First-principles data

Compound & Symmetry & Case & measured & Method & Remark & Result \\
\hline
NTi & - & S_{N}, 1 of 16 replaced & - & PBEsol & - & unit-cell edge length a 4.256 Å; mean dopant-site bond length (CN = 6) 2.309 Å; relative variation of the volume per atom 3.727 % \\
CoGdNi4 & Cmmm & - & - & PET-OMat-S (machine-learned potential) & - & modulus of rigidity (Hill average) 66.15 GPa; E_VRH 171.4 GPa; ω_max(Γ) of the simulation cell 300.0 cm^-1; ΔE_mix vs. P6/mmm GdCo5 and P6/mmm GdNi5 11.95 meV/atom; νH 0.295; longitudinal acoustic velocity (polycrystalline average) 5.002 km/s \\
MoSSe & Pnma & sheet, 2 layers & - & r2SCAN+D3(BJ) & - & VBM depth below vacuum 5.44 eV \\
Ga4InN5 & I-4 & He_{i}⁰, simulation box of 30 atoms & In0.20Ga0.80N (alloy, P63mc): band gap = 2.4 eV (film, 298 K, n-type, corrected for Fermi energy using interpolated electron mass, resonant Raman scattering) & HSE06@PBE & - & calculated largest energy gap near the Fermi level 2.397 eV; calculated energy gap between occupied and unoccupied states 2.397 eV \\
SnGe2SeTe2 & P3m1 & - & - & PBE & doubtful: the gap is so narrow that the bands may be inverted & harmonic average of the effective mass of holes over crystal directions 0.084 m_0 \\
C3HfTa2 & P-3m1 & - & - & PBEsol & - & E_form -0.82 eV/atom \\
GaGeTe & - & isolated sheet & - & r²SCAN & - & electron affinity χ 3.86 eV \\
wurtzite AlP & P6_3mc & - & AlP (F-43m): smallest direct gap = 3.6 eV (298 K) & r²SCAN & - & calculated direct gap Eg,dir 2.915 eV \\